Calculated properties

aqueous cleavage of the Si-H bond of Si(SiH3)(CH3)(OH)-H (a cluster model of silicon with carbon) by water, microsolvated by 3 additional waters, in pure water, associative channel, not the lowest located; ωB97M-V/SMD//B3LYP-D4 (remark: this method missed its lab check); Gibbs free energy barrier at 25 °C (largest rise from the reactants or any preceding minimum): 122.6 kJ mol⁻¹
amorphous HfO$_{2}$ with 6.7×10¹⁴ OH/cm², reaction Ru(C6H6)(chd) → Ru(C6H6)* + chd (Ru(C6H6)(chd) = (benzene)(1,3-cyclohexadiene)ruthenium), 1.19 nm² surface unit cell; rev-vdW-DF2//r2SCAN+rVV10 (remark: r2SCAN+rVV10 missed its lab check on barriers; a higher saddle may lie on the way; a lower path may exist; a structure isn't fully relaxed; crowded by its periodic images; one patch of a glass that a learned potential made; the saddle covers only part of the step; the saddle may be that of another motion); activation barrier relative to the adsorbed state: 2.87 eV; ΔE$_{TS}$ (vs. separated reactants): 1.86 eV
splitting of surface-bound MoO into adsorbed molybdenum and oxygen atoms on Mo(111); RPBE//rev-vdW-DF2; forward activation barrier from the adsorbed reactant: 0.80 eV
bare Cu(111), Al atom (bonded to 2 C and Cl, and to 3 Cu of the surface) of intact adsorbed AlMe2Cl, coverage 1.14 per nm²; r2SCAN+rVV10; d(Al–C): 1.97 Å; d(Al–Cl): 2.28 Å; shortest Al–Cu bond length to the surface: 2.63 Å; d$_{max}$(Al–Cu_surf): 2.80 Å; height above the topmost non-hydrogen atom of the adsorbate-free surface: 2.3 Å
Hf–O bond scission in Hf(OH)$_{3}$-OHf(OH)$_{3}$, a molecular model of HfO$_{2}$, via acidic hydrolysis with H$_{3}$O⁺ in water, reactants plus 3 explicit H2O, etchant conc. 1 M, hydrolysis route; LC-ωPBE-D3(BJ)/SMD//B3LYP-D4 (remark: this method missed its lab check; the change with temperature is unreliable; the metal has fewer neighbors than in many solids, so may react far more easily than its film; the metal may hold too few waters; ωB97M-V's barriers on metals are below measured ones; forms with a further bridge, which can be much lower, were left out); log10 of the pseudo-first-order Eyring rate constant per bond in s⁻¹ at 80 °C and 1 mol/L etchant: 2.6; log10 of the pseudo-first-order Eyring rate constant per bond in s⁻¹ at 160 °C and 1 mol/L etchant: 4.2
tetragonal CoPdP (P4/nmm, tetragonal), r2SCAN lattice parameters and atomic positions; HSE06; areal ballistic conductance for transport normal to the (001) plane: 0.216 ×10¹⁵ S/m²; areal ballistic conductance for transport normal to the (100) plane: 0.213 ×10¹⁵ S/m²; areal ballistic conductance for transport normal to the (110) plane: 0.195 ×10¹⁵ S/m²; areal ballistic conductance for transport normal to the (101) plane: 0.217 ×10¹⁵ S/m²; areal ballistic conductance for transport normal to the (111) plane: 0.200 ×10¹⁵ S/m²
amorphous WO3 with 4.1 OH per nm² (a model of tungsten's native oxide), reaction Ru(EtCp)(NC4H4) → RuC11H13N(H)* (in which the surface's O-H bond parts, with what it took from the surface in brackets; Ru(EtCp)(NC4H4) = (ethylcyclopentadienyl)(pyrrolyl)ruthenium), 1.46 nm² cell; optB88-vdW//r2SCAN+rVV10 (remark: not checked against measurements; one patch of a glass that a learned potential made); ΔE$_{rxn}$ (separated reactants → adsorbed products): -1.73 eV
α-quartz SiO$_{2}$, F$_{\mathrm{i}}$-As$_{\mathrm{Si}}$ complex, charge +1, spin 1/2, about C1 symmetry, nucleus: Si with 4 O at 1.59 to 1.65 Å, 2.88 Å from the atom with the most spin; HSE06; spin density integrated over the atom's Voronoi cell: 0.001 electrons; s-projected spin magnetization within the atom's PAW sphere: -0.001 electrons; integrated p spin density inside the atomic PAW sphere: -0.002 electrons; N$_{d}$↑ − N$_{d}$↓ in the atom's PAW sphere: 0.002 electrons
SiGe (F-43m) with Pb replacing 3.12% of the Ge atoms (7.3×10²⁰ cm⁻³), non-SOC calculation, ordered alloy host at its undoped r2SCAN lattice constants, periodic neutral impurity array; LAK on r2SCAN geometries (remark: not checked against measurements); conduction band energy at the L point with respect to the CBM in the pristine host: 0.451 eV; L-valley energy shift with respect to the CB edge due to doping: 0.006 eV
Al3Zr (I4/mmm), W on Al's site, the 4e Al site, D023 structure; r2SCAN + defect scattering theory (remark: not checked against measurements); orientationally averaged specific residual resistivity (dilute limit): 45.7 μΩ cm per at.%; Δρ$_{0}$,a/c in the dilute limit: 31.9 μΩ cm per at.%; specific residual resistivity along the c axis (dilute limit): 73.3 μΩ cm per at.%
wurtzite AlN, point defect H$_{\mathrm{i}}$, total magnetization (μB): 1 for q = 0, 0 for q = -1; HISS (remark: one charge is never the lowest (negative U); such values missed their lab check); luminescence band width at 0 K for capture of an electron by the defect with charge 0: 0.81 eV; emission FWHM at 0 K for hole capture in charge state -1: 0.68 eV
tetragonal Os$_{2}$Al$_{3}$ (I4/mmm, tetragonal), point defect V$_{\mathrm{Al}}$, site symmetry 4mm, multiplicity 4; r2SCAN + dilute-defect thermodynamics with r2SCAN vibrations (remark: this method missed its lab check on diffusion in compounds; uses lower magnetic states in which it wasn't relaxed); log10 of the equilibrium defect concentration per lattice site at 400 °C in the stoichiometric crystal: -18.2; log10 of the equilibrium defect site fraction (per lattice site) at 400 °C, 0.2 at.% Al excess: -21.5; log10 of the equilibrium defect site fraction (per lattice site) at 400 °C, 0.2 at.% Os excess: -15.0
orthorhombic RhSi (Pnma, orthorhombic), jump of one matrix rhodium atom into an adjacent vacant rhodium site, migration path of 3.09 Å, initial-to-final site vector (0, -1, 0) in crystal coordinates; r2SCAN + a wind-force scattering model (remark: this method missed its lab check; may be far off, as the crystal has few carriers; its sign is often wrong in transition metals); electromigration wind-force coefficient K, Z*$_{wind}$ × ρ, with j parallel to the jump vector (negative = force in the direction of electron flow): -109 μΩ·cm
the gas-phase reaction [Lu(OiPr)3]2 → 2 Lu(OiPr)3; a collision-limit estimate on PBE0-D3(BJ) (remark: not checked against measurements); log10 of an upper bound on the high-pressure rate constant in s⁻¹ at 200 °C: -10.0; log10 of an upper bound on the high-pressure rate constant in s⁻¹ at 300 °C: -4.0; log10 of an upper bound on the high-pressure rate constant in s⁻¹ at 400 °C: 0.2
BH on Ru(10$\bar{1}$5); optB88-vdW//rev-vdW-DF2 (remark: the same calculation in rev-vdW-DF2 missed its lab check); formation energy ΔE$_{f}$ with respect to gaseous BH$_{3}$ and H$_{2}$: -2.02 eV
SiH2SiH2 adsorbed on Si-terminated ZrSi2(021) (axes c < a < b); RPBE//rev-vdW-DF2 (remark: the same calculation in rev-vdW-DF2 missed its lab check); formation energy ΔE$_{f}$ with respect to gaseous SiH$_{4}$ and H$_{2}$: -1.15 eV